With TASK, we obtain for Ge on Ga's site with added H near the interface of Al2O3 on cation-terminated In0.5Ga0.5As(001) (3.6 Å into In0.5Ga0.5As from interface 1 (cation-terminated top (001) face of In0.5Ga0.5As, in contact with Al2O3)) (remark: one site in one model; shallow levels aren't counted; the passivant doesn't stay bonded at the defect; includes a wider rearrangement of the stack) a q(E_F = E_VBM), In0.5Ga0.5As of 2 e and a stable charge state for the Fermi level at the In0.5Ga0.5As conduction band minimum of 0.00 e.